| compound | space group | functional | density ρ [g cm⁻³] | average distance from each atom to its closest neighbor [Å] | unit-cell edge length a [Å] | lattice constant c [Å] | mean bond length between the Ti site and its 12 nearest neighbours [Å] |
|---|---|---|---|---|---|---|---|
| TiPt2Ni | I-4m2 | DFT-r2SCAN | 14.74 | 2.665 | 3.769 | 7.877 | 2.706 |